Simulation summary

| Compound | Space group | Case | Method | Remark | Result | measured |
|---|---|---|---|---|---|---|
| triclinic NaAuPbTe2 | No. 2 | neutral Na vacancy (V_Na), cell size N_atoms = 30 | HSE06 | - | computed maximum gap around the Fermi energy 1.459 eV; computed gap between the highest occupied and lowest unoccupied levels 0.000 eV | - |
| AsP3 | - | Te-for-As substitution (Te_As) in a sheet, 1-in-12 replacement | r2SCAN | - | substitutional energy 1.27 eV | - |
| monoclinic YSc4N5 | No. 12 | - | MACE-MPA-0 (machine-learned potential) | - | cell volume per atom 12.2 Å3/atom | - |
| MoAlCu4 | C2 | - | PBEsol | - | net spin moment 0.04 μB/atom | - |
| orthorhombic NbPtGe | No. 62 | (010) slab, 3.9 Å thick film | r2SCAN+SOC | - | work function Φ 4.43 eV | - |
| Au5Cu | P-62m | (10-10) surface, 12.7 Å film | PBEsol | - | computed band gap 0.00 eV | - |
| rhombohedral Sc4Cu2ZnAl | No. 166 | (11-20) slab, 9.3 Å thick film | HSE06 | doubtful: it includes the strain energy of another functional's geometry | surface energy σ 1.41 J/m² | - |
| Cu4Zn2TiGeS8 | Pm | - | HSE06 | - | formation energy -0.72 eV atom⁻¹ | - |
| rock-salt PbSe | Fm-3m | - | HSE06 | - | E_onset (α = 10 μm⁻¹) 1.900 eV; reflectance R at λ = 589 nm 45.16 %; refractive index n (λ = 589 nm) 4.812; k (589 nm) 1.149; refractive index n (λ = 193 nm) 0.851; k (193 nm) 1.701 | refractive index 4.8 (rock salt, 300 K) |
| monoclinic HfZrS4 | No. 15 | free-standing 2D crystal, 2 monolayers | rev-vdW-DF2 | - | computed direct gap Eg,dir 1.184 eV | - |
| orthorhombic Ca8MgZn5 | No. 38 | - | GAM | - | electronic density of states near the Fermi level (within about 0.4 eV) 0.697 states/eV per atom | - |
| orthorhombic SrMgPd | No. 62 | - | PET-MAD-S 1.6 (machine-learned potential) | - | cell volume per atom 25.0 Å3/atom | - |
| Ta3B4 | Immm | Mo substituting for Ta (12-fold site), 1 in 15 | TM | doubtful: it includes the strain energy of another functional's geometry | substitutional energy 1.23 eV | - |
| orthorhombic MgHgSe2 | No. 31 | neutral Se vacancy (V_Se) (next to 3 Hg and 1 Mg), cell size N_atoms = 32 | HSEsol | - | computed maximum gap around the Fermi energy 1.760 eV; computed gap between the highest occupied and lowest unoccupied levels 1.760 eV | - |
| Mo2SSe3 | - | sheet | PBEsol | doubtful | E_vac − E_CBM 4.05 eV | - |
| cubic WMo2Cr | No. 216 | - | HSEsol | doubtful | maximum atom-resolved spin moment 0.002 Bohr magnetons | - |
| Rh5Cu | C2/m | (100) surface, 11.9 Å film | PBEsol | - | computed band gap 0.00 eV | - |
| monoclinic FeCoSb4 | No. 10 | (110) slab, 8.4 Å thick film | LDA | doubtful | work function Φ 4.67 eV | - |
| PdCuZnAl | - | (110) film, about 11 Å thick | HSEsol | - | work function Φ 4.86 eV | - |
| Ni8In2Bi | P4/mmm | neutral Ni vacancy (site 3 of 3), 44-atom cell, from the pure elements | PBEsol | - | formation energy E_f 0.50 eV | - |
| orthorhombic MnBiSe2Br | No. 62 | (001) slab, 12.7 Å thick film | HSEsol | not the ground state | ionization potential 5.12 eV | - |
| monoclinic TiCu3O4 | No. 10 | neutral Cu vacancy (V_Cu) (site 1 of 3), 32-atom supercell, elemental reference states | r2SCAN+D3(BJ) | doubtful: it includes the strain energy of another functional's geometry | formation energy E_f 1.44 eV | - |
| cubic Hf2Ru6C | No. 225 | (111) slab, 13.7 Å thick film | HSE06 | - | work function Φ 4.51 eV | - |
| monoclinic Ni3Ag6Sb2 | No. 12 | - | PBEsol | - | average distance between Sb and its 12 nearest neighbours 2.841 Å | - |
| tetragonal V3Cr5 | No. 123 | neutral O interstitial defect (O_i), cell size N_atoms = 32 | HSE06 | - | electronic density of states near the Fermi level (within about 0.4 eV) 0.443 states/eV per atom | - |
| cubic MgScPtAu | No. 216 | - | r2SCAN+SOC | - | computed band gap 0.00 eV | - |
| monoclinic TiMoS2SeTe | No. 6 | - | r2SCAN+D3(BJ) | - | lattice constant a 5.907 Å; b-axis lattice constant 3.358 Å; lattice parameter c 6.656 Å; mass density 5.477 g/cm³; mean nearest-neighbour (NN) spacing 2.478 Å; average distance between Mo and its 6 nearest neighbours 2.549 Å | - |
| rhombohedral MgPb3S3Se | No. 160 | neutral Mg antisite on the Pb site (Mg_Pb) (site 1 of 3), cell size N_atoms = 32 | HSE06 | - | computed maximum gap around the Fermi energy 1.038 eV; computed gap between the highest occupied and lowest unoccupied levels 1.038 eV | - |
| SnGe4STe4 | Cm | - | PBEsol | - | cell volume per atom 25.6 Å3/atom | - |
| orthorhombic La2Ni2Au | No. 65 | (110) slab, 11.3 Å thick film | MGGAC | - | electronic density of states near the Fermi level (within about 0.2 eV) 0.807 states/eV per atom | - |
| chalcopyrite ZnSnAs2 | - | Mo-for-Sn substitution (Mo_Sn), 1-in-8 replacement | HSE06 | doubtful: it includes the strain energy of another functional's geometry | substitutional energy 1.76 eV | - |
| tetragonal SrAgIn2Sn | No. 107 | - | r2SCAN+SOC | - | electronic density of states near the Fermi level (within about 0.4 eV) 0.231 states/eV per atom | - |